amorphous Ge30P10Te43Se17; r2SCAN+rVV10 (remark: a learned potential made the glass); harmonic specific heat at 500 K 0.263 J/(g K); harmonic specific heat at 600 K 0.264 J/(g K)
amorphous Ge7Se93; r2SCAN+rVV10 (remark: a learned potential made the glass); harmonic specific heat at 500 K 0.312 J/(g K); harmonic specific heat at 600 K 0.314 J/(g K)
Fe0.68Ni0.1Mo0.04Si0.02B0.16 metallic glass; r2SCAN meta-GGA (remark: a learned potential made the glass); harmonic specific heat at 100 K 0.231 J/(g K); harmonic specific heat at 150 K 0.325 J/(g K); harmonic specific heat at 200 K 0.380 J/(g K); harmonic specific heat at 250 K 0.414 J/(g K); harmonic specific heat at room temperature 0.436 J/(g K); harmonic specific heat at 400 K 0.461 J/(g K)
a-Zr0.65N0.35; r2SCAN meta-GGA (remark: a learned potential made the glass; some cells are partly ordered); harmonic specific heat at 500 K 0.365 J/(g K); harmonic specific heat at 600 K 0.372 J/(g K)
amorphous silicon-carbon (30 at.% Si and 70 at.% C, density 2.770 g/cm³); r2SCAN+rVV10 (remark: a learned potential made the glass); harmonic specific heat at 500 K 1.09 J/(g K); harmonic specific heat at 600 K 1.18 J/(g K)
amorphous Al54B46 oxide; r2SCAN+rVV10 (remark: a learned potential made the glass); harmonic specific heat at 500 K 1.10 J/(g K); harmonic specific heat at 600 K 1.18 J/(g K)
a-Zn0.4B0.24Ge0.18Si0.18O1.48; r2SCAN+rVV10 (remark: a learned potential made the glass); harmonic specific heat at 100 K 0.250 J/(g K); harmonic specific heat at 150 K 0.361 J/(g K); harmonic specific heat at 200 K 0.450 J/(g K); harmonic specific heat at 250 K 0.521 J/(g K); harmonic specific heat at room temperature 0.579 J/(g K); harmonic specific heat at 400 K 0.664 J/(g K)
a-Ga0.18As0.22S0.6; r2SCAN+rVV10 (remark: a learned potential made the glass); harmonic specific heat at 500 K 0.497 J/(g K); harmonic specific heat at 600 K 0.503 J/(g K)
amorphous Sb56Ge8S36; r2SCAN+rVV10 (remark: a learned potential made the glass); harmonic specific heat at 500 K 0.285 J/(g K); harmonic specific heat at 600 K 0.287 J/(g K)
a-SiAlBOxNy (Si:Al:B = 81:10:9, O:N = 25:75); r2SCAN+rVV10 (remark: a learned potential made the glass); harmonic specific heat at 100 K 0.174 J/(g K); harmonic specific heat at 150 K 0.329 J/(g K); harmonic specific heat at 200 K 0.474 J/(g K); harmonic specific heat at 250 K 0.601 J/(g K); harmonic specific heat at room temperature 0.708 J/(g K); harmonic specific heat at 400 K 0.871 J/(g K)
a-Ge0.24Si0.16Sb0.15Te0.45; r2SCAN+rVV10 (remark: a learned potential made the glass); harmonic specific heat at 100 K 0.182 J/(g K); harmonic specific heat at 150 K 0.212 J/(g K); harmonic specific heat at 200 K 0.227 J/(g K); harmonic specific heat at 250 K 0.236 J/(g K); harmonic specific heat at room temperature 0.241 J/(g K); harmonic specific heat at 400 K 0.247 J/(g K)
amorphous As31Sb26S25Se18; r2SCAN+rVV10 (remark: a learned potential made the glass); harmonic specific heat at 100 K 0.218 J/(g K); harmonic specific heat at 150 K 0.263 J/(g K); harmonic specific heat at 200 K 0.286 J/(g K); harmonic specific heat at 250 K 0.298 J/(g K); harmonic specific heat at room temperature 0.305 J/(g K); harmonic specific heat at 400 K 0.313 J/(g K)
a-SiOxNy (O:N = 82:18); r2SCAN+rVV10 (remark: a learned potential made the glass); harmonic specific heat at 100 K 0.235 J/(g K); harmonic specific heat at 150 K 0.386 J/(g K); harmonic specific heat at 200 K 0.517 J/(g K); harmonic specific heat at 250 K 0.628 J/(g K); harmonic specific heat at room temperature 0.723 J/(g K); harmonic specific heat at 400 K 0.868 J/(g K)
a-Ge0.49Te0.28Se0.23; r2SCAN+rVV10 (remark: a learned potential made the glass); harmonic specific heat at 100 K 0.208 J/(g K); harmonic specific heat at 150 K 0.241 J/(g K); harmonic specific heat at 200 K 0.256 J/(g K); harmonic specific heat at 250 K 0.264 J/(g K); harmonic specific heat at room temperature 0.268 J/(g K); harmonic specific heat at 400 K 0.273 J/(g K)
a-Ge0.22Sb0.22Se0.56; r2SCAN+rVV10 (remark: a learned potential made the glass); harmonic specific heat at 500 K 0.282 J/(g K); harmonic specific heat at 600 K 0.283 J/(g K)
a-AlBSiBaOxNy (Al:B:Si:Ba = 43:31:18:8, O:N = 66:34); r2SCAN+rVV10 (remark: a learned potential made the glass); harmonic specific heat at 100 K 0.223 J/(g K); harmonic specific heat at 150 K 0.359 J/(g K); harmonic specific heat at 200 K 0.480 J/(g K); harmonic specific heat at 250 K 0.584 J/(g K); harmonic specific heat at room temperature 0.670 J/(g K); harmonic specific heat at 400 K 0.799 J/(g K)
a-Zr0.71Ti0.14Al0.09Hf0.06O1.955; r2SCAN+rVV10 (remark: a learned potential made the glass); harmonic specific heat at 100 K 0.174 J/(g K); harmonic specific heat at 150 K 0.280 J/(g K); harmonic specific heat at 200 K 0.364 J/(g K); harmonic specific heat at 250 K 0.427 J/(g K); harmonic specific heat at room temperature 0.473 J/(g K); harmonic specific heat at 400 K 0.531 J/(g K)
a-MgSiBAlOxNy (Mg:Si:B:Al = 35:30:27:8, O:N = 80:20); r2SCAN+rVV10 (remark: a learned potential made the glass); harmonic specific heat at 100 K 0.274 J/(g K); harmonic specific heat at 150 K 0.450 J/(g K); harmonic specific heat at 200 K 0.600 J/(g K); harmonic specific heat at 250 K 0.723 J/(g K); harmonic specific heat at room temperature 0.824 J/(g K); harmonic specific heat at 400 K 0.975 J/(g K)
amorphous Si67C33 at 2.599 g/cm³; r2SCAN+rVV10 (remark: a learned potential made the glass); harmonic specific heat at 100 K 0.217 J/(g K); harmonic specific heat at 150 K 0.393 J/(g K); harmonic specific heat at 200 K 0.541 J/(g K); harmonic specific heat at 250 K 0.657 J/(g K); harmonic specific heat at room temperature 0.746 J/(g K); harmonic specific heat at 400 K 0.864 J/(g K)
a-SiSrOxNy (Si:Sr = 91:9, O:N = 33:67); r2SCAN+rVV10 (remark: a learned potential made the glass); harmonic specific heat at 500 K 0.874 J/(g K); harmonic specific heat at 600 K 0.934 J/(g K)
amorphous Fe60P24B10Ta6; r2SCAN meta-GGA (remark: a learned potential made the glass); harmonic specific heat at 100 K 0.216 J/(g K); harmonic specific heat at 150 K 0.304 J/(g K); harmonic specific heat at 200 K 0.357 J/(g K); harmonic specific heat at 250 K 0.390 J/(g K); harmonic specific heat at room temperature 0.411 J/(g K); harmonic specific heat at 400 K 0.435 J/(g K)
amorphous Si74P26 oxide; r2SCAN+rVV10 (remark: a learned potential made the glass; the cells have voids); harmonic specific heat at 500 K 0.963 J/(g K); harmonic specific heat at 600 K 1.03 J/(g K)
Co0.42Fe0.38B0.2 metallic glass; r2SCAN meta-GGA (remark: a learned potential made the glass); harmonic specific heat at 100 K 0.230 J/(g K); harmonic specific heat at 150 K 0.327 J/(g K); harmonic specific heat at 200 K 0.385 J/(g K); harmonic specific heat at 250 K 0.422 J/(g K); harmonic specific heat at room temperature 0.446 J/(g K); harmonic specific heat at 400 K 0.474 J/(g K)
a-Ge0.43Si0.19Te0.38; r2SCAN+rVV10 (remark: a learned potential made the glass); harmonic specific heat at 100 K 0.194 J/(g K); harmonic specific heat at 150 K 0.233 J/(g K); harmonic specific heat at 200 K 0.254 J/(g K); harmonic specific heat at 250 K 0.266 J/(g K); harmonic specific heat at room temperature 0.274 J/(g K); harmonic specific heat at 400 K 0.282 J/(g K)